DFT results

According to hybrid DFT (HSE06), Ba(BrO3)2·H2O [C2/c] has a calculated band gap of 6.02 eV.
At the DFT (r2SCAN) level, SrPd2GaSb [P4/nmm] shows a states at the Fermi level per eV per atom of its element (Sr 4d) of 0.60, a states at the Fermi level per eV per atom of its element (Pd 4d) of 0.35, a states at the Fermi level per eV per atom of its element (Ga 4s) of 0.051, a states at the Fermi level per eV per atom of its element (Ga 4p) of 0.68, a states at the Fermi level per eV per atom of its element (Sb 5s) of 0.044 and a states at the Fermi level per eV per atom of its element (Sb 5p) of 0.70.
According to DFT (r2SCAN), Rb3Rh2O4 [Cmcm] has a calculated band gap of 0.49 eV.
According to r2SCAN+rVV10, SrAuSbTe3 [P21/m] has an energy of formation of -0.67 eV per atom.